Calculated properties

With HSE, we obtain for tetragonal Sn2GeO6 [P-42_1m, tetragonal] an E_form of -1.7 eV atom⁻¹.
With r²SCAN, we obtain for Mg3NiGa3 [C2/m] an E_form of -0.2 eV atom⁻¹.
With r²SCAN, we obtain for cubic Laves phase HoAl2 an E_form of -0.6 eV atom⁻¹.
With r²SCAN, we obtain for trigonal KVTeO6 [P-31c, trigonal] an E_form of -1.8 eV atom⁻¹.
Calculations on K3LiSi4 [P213] with r2SCAN+rVV10 yield an E_form of -0.1 eV atom⁻¹.
Calculations on monoclinic aluminum antimonate (AlSbO4) [P2/c, monoclinic] with r2SCAN+rVV10 yield an E_form of -2.4 eV atom⁻¹.
With HSE, we obtain for monoclinic NaSnOF3 [P2_1/c, monoclinic] an E_form of -2.5 eV atom⁻¹.
With rev-vdW-DF2, we obtain for monoclinic MoTeSe [P2_1/c, monoclinic] an E_form of -0.4 eV atom⁻¹.
With r²SCAN, we obtain for tetragonal Tm6Ni3Zn2 [I4/mmm, tetragonal] an E_form of -0.4 eV atom⁻¹.
With HSE, we obtain for KBiO3 [R-3] an E_form of -1.1 eV atom⁻¹.
Calculations on Ba4CaO5 [R-3m] with r2SCAN+rVV10 yield an E_form of -2.9 eV atom⁻¹.
With r²SCAN, we obtain for orthorhombic HoSc3Se [Pbcm, orthorhombic] an E_form of -0.8 eV atom⁻¹.
With r2SCAN+rVV10, we obtain for triclinic LiCa2Cl5 [P-1, triclinic] an E_form of -2.6 eV atom⁻¹.
With r²SCAN, we obtain for rhombohedral ordered Ba0.75Sr0.25O [R-3m, rhombohedral] an E_form of -2.8 eV atom⁻¹.
Calculations on KSr2Ta4Ru8Sn4 [P4/mmm] with r2SCAN+rVV10 yield an E_form of -0.4 eV atom⁻¹.
With r²SCAN, we obtain for monoclinic Mn4NiBi3 [P2/m, monoclinic] an E_form of 0.0 eV atom⁻¹.